r²SCAN+U predicts that Ni5CrO4(BO3)2 (Pmc2_1) has a states at the Fermi level per eV per atom of its element (Ni 3d) of 0.038, a states at the Fermi level per eV per atom of its element (Cr 3d) of 0.027, a states at the Fermi level per eV per atom of its element (B 2p) of 0.001 and a states at the Fermi level per eV per atom of its element (O 2p) of 0.036. r2SCAN meta-GGA gives Ta3W (Cm) a states at the Fermi level per eV per atom of its element (Ta 5d) of 0.90 and a states at the Fermi level per eV per atom of its element (W 5d) of 0.68.